Computed values

binary-encounter-Bethe (BEB) theory on Hartree-Fock orbitals with an ωB97M-V threshold run on gaseous Te(NH2)(NEt2), name: amido(diethylamido)tellurium (remark: not checked against measurements) finished: total electron-impact ionization cross section at 8 eV = 0.0266 Å², total electron-impact ionization cross section at 10 eV = 0.781 Å², total electron-impact ionization cross section at 12 eV = 1.76 Å², total electron-impact ionization cross section at 15 eV = 3.76 Å², total electron-impact ionization cross section at 20 eV = 8.01 Å², total electron-impact ionization cross section at 30 eV = 14.2 Å²
r2SCAN run on In-Ga-O in the amorphous phase (In:Ga at. ratio 1:2), Ga atom (with a share of the trapped electrons; neighbours O at 1.88, 1.90 and 1.92 Å; nearest metal In at 2.60 Å; 2.47 Å from the defect) at interstitial H (charge -1; as a hydroxyl; nearest metals Ga at 2.5 Å, Ga at 2.6 Å, In at 2.8 Å, In at 3.0 Å and In at 3.1 Å) (remark: such values missed their lab check; a learned potential made the glass; metals trap two of the electrons, and in HSE06 such forms are almost never as stable as charge +1; includes a lasting rearrangement of the glass; the sign means little, as η is near 1) finished: quadrupole coupling C_Q of ⁷¹Ga = 17.1 MHz, field-gradient asymmetry η = 0.90
HSE06 ΔSCF on r2SCAN geometries run on low-density a-InGaZnO4 (ρ = 4.75 g/cm³), nearest metal to an H on metal at an O vacancy holding two H (charge 0) (remark: not checked against measurements; a learned potential made the glass; some sites include a lasting rearrangement of the glass) finished: core-level Ga 2p binding-energy shift (relative to its element's mean in the defect-free film, mean over 8 sites where that is Ga) = 0.01 eV, core-level Ga 2p binding-energy shift (relative to its element's mean in the defect-free film, lowest of 8 sites where that is Ga) = -0.25 eV, core-level Ga 2p binding-energy shift (relative to its element's mean in the defect-free film, highest of 8 sites where that is Ga) = 0.30 eV, scatter (1σ) of the core-level Ga 2p binding-energy shift (over 8 sites where that is Ga) = 0.20 eV, core-level In 3d binding-energy shift (relative to its element's mean in the defect-free film, mean over 6 sites where that is In) = 0.11 eV, core-level In 3d binding-energy shift (relative to its element's mean in the defect-free film, lowest of 6 sites where that is In) = -0.16 eV
optB86b-vdW run on antiparallel bilayer of GaSe-type AlSe on GaSe midway between AbbA BaaB and AbbA CbbC stacking, stacking notation starts at the bottom, capitals mark anions, common in-plane lattice imposed on the layers (remark: not checked against measurements; sensitive to the choice of valence shells) finished: energy relative to AbbA BaaB stacking = 12.98 meV per unit cell, interlayer spacing between the facing atomic planes = 3.365 Å
r2SCAN on HSE06 geometries run on ferroelectric orthorhombic HfO2, F–Si defect pair (F(O)–Si(Hf)), charge 0, spin 1/2, on the O site with 3 Hf at a mean 2.10 Å, about C1 symmetry, nucleus: O with 1 Si at 1.72 Å and 3 Hf at 2.27 to 2.33 Å, 1.72 Å from the atom with the most spin (remark: this charge is never the stable one; the electron may be partly the host's own) finished: quadrupole coupling eQVzz/h of ¹⁷O = -2.87 MHz, net spin on the atom (in its Voronoi cell) = 0.051 electrons
HSE06 run on C-type Y2O3, Al substitutional on Y, charge +1, spin 1/2, on the Y site with 6 O at a mean 2.28 Å, about C1 symmetry, nucleus: O with 1 Al at 1.88 Å and 3 Y at 2.40 to 2.54 Å, 2.96 Å from the atom with the most spin finished: net p spin on the atom (in its PAW sphere) = 0.029 electrons
r2SCAN ΔSCF on r2SCAN+rVV10 geometries run on hydroxylated α-Al2O3(0001), with 15.3 bridging OH per nm², Ga atom (in C2H5Ga; bonded to C, and to 3 O of the surface) of the adsorbed product of the step O-H* + O-GaEt2* → (O)2GaEt* + C2H6 (earlier: GaEt3 binds at O-H and loses Et as C2H6), coverage 0.73 per nm² (remark: its lab check passed, but had no case like this; its calibration, in a metal, may not carry over; the product may have lower forms) finished: core-level Ga 2p3/2 binding energy (from the vacuum level of the adsorbate-free surface, calibrated to one measured line) = 1120.99 eV
r2SCAN ΔSCF on r2SCAN+rVV10 geometries run on bare CoSi2(111), ending in a Si-Co-Si trilayer, O atom (in C4CoO4; bonded to C, and to Si of the surface) of reacted Co2(CO)8 (split into 2 × C4CoO4 (on Co and Si)), coverage 0.91 per nm² (remark: not checked against measurements; other products may be lower) finished: core-level O 1s binding-energy shift (relative to O bonded to C in gaseous Co2(CO)8, a mean over 6 such atoms, after adding the adsorbate-free surface's work function) = -2.59 eV, initial-state part of the O 1s shift (relative to O bonded to C in gaseous Co2(CO)8, a mean over 6 such atoms, after adding the adsorbate-free surface's work function) = -0.04 eV, final-state (screening) part of the O 1s shift (relative to O bonded to C in gaseous Co2(CO)8, a mean over 6 such atoms, after adding the adsorbate-free surface's work function) = -2.55 eV
r2SCAN ΔSCF run on amorphous In-Ga-Zn-O (In:Ga:Zn = 3:1:1), nearest metal to an H on metal at an O vacancy holding one H (charge +1) (remark: not checked against measurements; a learned potential made the glass) finished: scatter (1σ) of the core-level Zn 2p binding-energy shift (over 6 sites where that is Zn) = 0.24 eV
HSE06 on r2SCAN geometries run on amorphous In-Ga-Zn-O (In:Ga:Zn = 10:1:1), O atom (bonded to 2 In and 1 Ga; to 3 In and 1 Ga without the defect; 1.68 Å from the defect) at interstitial H (charge -1; as a hydroxyl; nearest metals In at 2.4 Å, In at 2.5 Å, In at 2.7 Å, In at 2.9 Å and Ga at 3.2 Å) (remark: such values missed their lab check; a learned potential made the glass; it may ionize in a larger cell; metals trap two of the electrons, and in HSE06 such forms are almost never as stable as charge +1; includes a lasting rearrangement of the glass) finished: quadrupole coupling C_Q of ¹⁷O = 4.42 MHz
RPBE on rescaled r2SCAN geometries run on TiSi (Pnma), freestanding NW (wire axis ∥ [010], D = 1.02 nm), wire stoichiometry Ti10Si10, 20 atoms in the 1D unit cell, temperature 300 K, axial current flow (remark: not checked against measurements) finished: ballistic conductance (Fermi level shifted by -0.2 eV) = 4.44 G₀, ballistic conductance (Fermi level shifted by -0.1 eV) = 3.82 G₀, ballistic conductance (Fermi level shifted by +0.1 eV) = 3.36 G₀, ballistic conductance (Fermi level shifted by +0.2 eV) = 3.83 G₀
DD-RSH-CAM run on Al2SbAs (P-4m2), interstitial O, ordered alloy (remark: a lower state may be missing; this method missed its lab check) finished: lowest stable charge = -2 e
RPBE//r2SCAN+rVV10 run on α-cristobalite SiO2(101) with 4.9 OCH3 per nm², etch step (*O)3Si(OCH3) + HF(g) + HF(g) → (*O)2SiF(OCH3) + *OH + HF(g) (HF breaking the Si-O back bond, with a second HF as the proton's relay), 1.63 nm² cell (remark: r2SCAN+rVV10 missed its lab check on barriers; a better way to the gas may need less) finished: overall barrier (largest rise from any state to a later one, desorption included) = 1.71 eV
HSE06 run on an O vacancy with added F near the interface of orthorhombic Hf0.5Zr0.5O2(100) on amorphous SiO2, 1.9 Å into the amorphous SiO2 from interface 1 (remark: one site in one model; not checked against measurements) finished: passivation reaction energy (negative if exothermic) exchanging atoms with F2 molecules (Fermi level at mid-gap of orthorhombic Hf0.5Zr0.5O2) = -3.89 eV, passivation reaction energy (negative if exothermic) from HF, releasing 1/2 H2 (Fermi level at mid-gap of orthorhombic Hf0.5Zr0.5O2) = -0.98 eV
r2SCAN+rVV10 run on a-TiO2, reaction Ti-O + HBr → Ti-Br + H-O of one molecule with one Ti-O bond, post-reaction structure, one 1.92 Å bond selected for a low transition state, 5 O on the attacked Ti, 3 Ti on the leaving O, angles to that bond at O of 101° and 131° (remark: a learned potential made the glass; other bonds change too; the molecule falls apart with no barrier; the attacked bond doesn't fully break) finished: distance from the attacked Ti to the leaving O = 2.14 Å, distance from the attacked Ti to the molecule's Br = 2.88 Å, distance from the molecule's Br to the transferred H = 2.15 Å, distance from the leaving O to the transferred H = 1.00 Å
PBEsol with a finer k-mesh on r2SCAN+rVV10 geometries run on wurtzite AlN(0001) film sandwiched between two W(110) electrodes under short-circuit boundary conditions, 8 cation planes thick, bcc W strained to fit the film, abrupt single-domain model, polarized from bottom to top, with one N vacancy in the layer of cation plane 7 from the bottom, one per 42 Å², neutral cell (remark: not checked against measurements) finished: vacancy formation energy (relative to N2 at 0 K, uncorrected) = 4.61 eV
HSE06 run on wurtzite GaN (P63mc), B on Ga's site next to interstitial Be, in its lowest form at each charge (remark: not checked against measurements) finished: lowest principal value of the elastic dipole (positive if it expands the crystal) (charge +2, Fermi level at the valence band top) = -10.9 eV, middle principal value of the elastic dipole (positive if it expands the crystal) (charge +2, Fermi level at the valence band top) = -3.8 eV, highest principal value of the elastic dipole (positive if it expands the crystal) (charge +2, Fermi level at the valence band top) = 8.1 eV
r2SCAN run on IrO2 (P42/mnm), Si on O's site, rich limits set by the pure elements or spontaneous vacancies, ignoring other compounds (remark: not checked against measurements) finished: solution energy (Ir-rich, Si from bulk Si) = 1.75 eV, solution energy (O-rich, Si from bulk Si) = 3.18 eV
PBEsol ΔSCF on r2SCAN+rVV10 geometries run on germanium (100) surface (2×1) whose dimers each carry one hydrogen atom and one OH group, with all the groups on the same side of the row, C atom (in C2H5Zn; bonded to 3 H and C) of the adsorbed product of the step O-H* + ZnEt2 → O-ZnEt* + C2H6, at a coverage of 0.78/nm² (remark: not checked against measurements; the product may have lower forms) finished: core-level C 1s binding-energy shift (relative to C bonded to 3 H and C in gaseous ZnEt2) = -0.98 eV
HSE06 on r2SCAN geometries run on amorphous In-Ga-Zn-O (In:Ga:Zn = 1:4:1), In atom (bonded to 6 O at 2.10 to 2.50 Å), pristine, quenched model 8 (remark: such values missed their lab check, which had only other elements; a learned potential made the glass) finished: quadrupole coupling C_Q of ¹¹⁵In = -198 MHz
optB86b-vdW on r2SCAN geometries run on RhSi (Pnma), niobium impurity atoms dissolved, element-rich limits at μ_i = μ_i(pure element) or where a vacancy formation energy reaches zero, other compounds neglected (remark: not checked against measurements) finished: equilibrium activation energy of diffusion as an interstitial, from its most stable site (Rh-rich) = 4.04 eV, equilibrium activation energy of diffusion as an interstitial, from its most stable site (Si-rich) = 4.49 eV
harmonic transition-state theory on optB88-vdW//rev-vdW-DF2 run on surface reaction SiFCH3* → SiCH3* + F* over ZrSi2(021), Si-terminated, axes c < a < b (remark: the same calculation in rev-vdW-DF2 missed its lab check on barriers; the barrier may be too low, as DFT didn't follow the whole path) finished: log10 of the forward rate constant in s⁻¹ (200 °C) = 7.1, log10 of the forward rate constant in s⁻¹ (300 °C) = 8.0, log10 of the forward rate constant in s⁻¹ (400 °C) = 8.7, log10 of the backward rate constant in s⁻¹ (300 °C, per site at unit coverages) = 6.0
HSE06 run on MgZn7Se8 (F-43m), Li substitutional on Mg, ordered compound, μ_i set to the pure elements (remark: not checked against measurements) finished: formation energy with Fermi level in mid gap = 0.77 eV, most stable charge with Fermi level in mid gap = -1 e, formation energy with Fermi level at valence band top (charge +1) = 1.74 eV, formation energy with Fermi level at valence band top (charge -1) = 2.02 eV
ωB97M-V/SMD//B3LYP-D4 run on H2O2 oxidation of the Si–H bond of the Si model cluster SiH(SiH3)2–H in water, cluster-continuum, 1 added explicit waters, etchant at 1 M, stepwise oxidative path (remark: this method missed its lab check; the change with temperature is unreliable) finished: Gibbs energy barrier at 80 °C (largest rise from the reactants or any minimum reached first) = 163.3 kJ/mol, log10 of the Eyring rate per bond in s⁻¹ (80 °C, 1 mol/L of etchant) = -11.3
r2SCAN run on Si dangling bond (backed by three O) with Al in place of the Si near the interface of SiO2 on Si(110), in the amorphous SiO2, 4.3 Å away from interface 2 (remark: one site in one model; shallow levels aren't counted) finished: stable charge across the gap of Si = 0.00 e
PBEsol run on Si(110) with adsorbed H covering the rest of the surface, band of the Si-H stretch of SiH bonded to Ge and two Si (one mode per cell) beside the reacting site before the step SiH2Cl2(g) → SiHCl2* + H* (at two bonded surface atoms (bare Ge and bare Ge)), cell area 1.3 nm² (remark: not checked against measurements) finished: infrared intensity (per cell, field normal to the surface) = 6.7 km/mol
rev-vdW-DF2//r2SCAN+rVV10 run on otherwise bare AlAs(110), reaction C2H5* + H* → C2H6(g) (recombinative desorption) at two top atoms that face each other across a trough (Al-C2H5 and As-H), 1.36 nm² surface cell (remark: r2SCAN+rVV10 missed its lab check on barriers) finished: activation barrier = 0.92 eV, reverse barrier (from the adsorbed products) = 1.61 eV
PBEsol run on SnS-type PbTe monolayer, paraelectric phase, fully relaxed (remark: not checked against measurements; it has no polar well) finished: energy relative to the polar form = 0.00 meV per 4-atom cell
HSE06 run on cubic GaP, Sn substitutional on P, charge +1, spin 1, about C3v symmetry, nucleus: P with 4 Ga at 2.34 to 2.36 Å, 3.9 Å from the atom with the most spin, mean of 3 alike (remark: the ground state is unsure; the isotropic part lacks core polarization) finished: principal ³¹P hyperfine value (smallest in size) = -0.09 MHz, principal ³¹P hyperfine value (middle in size) = 0.33 MHz, principal ³¹P hyperfine value (largest in size) = 10.4 MHz
PBEsol run on Sb monomer at an A step (square microfacet) on Os(0001) finished: energy at the step's foot relative to the terrace = -1.253 eV
HSE06 on r2SCAN geometries run on amorphous In-Ga-Zn-O (In:Ga:Zn = 2:1:1), Zn atom (bonded to 3 O; to 4 O without the defect; 2.86 Å from the defect) at interstitial H (charge -1; as H on metal; nearest metals In at 1.8 Å, In at 2.7 Å, Zn at 2.8 Å, Zn at 2.9 Å and Zn at 3.5 Å) (remark: such values missed their lab check; a learned potential made the glass; usually not the lowest form at this charge; the sign means little, as η is near 1) finished: quadrupole coupling C_Q of ⁶⁷Zn = -49.9 MHz
r2SCAN on HSE06 geometries run on zincite (ZnO), Ir substitutional on Zn, charge +1, spin 1, about Cs symmetry, nucleus: Zn with 4 O at 1.96 to 1.97 Å, 3.43 Å from the atom with the most spin, mean of 2 alike (remark: the isotropic part lacks core polarization) finished: isotropic ⁶⁷Zn hyperfine coupling a = 3.81 MHz, axial ⁶⁷Zn hyperfine coupling b (A∥ = a + 2b) = 0.49 MHz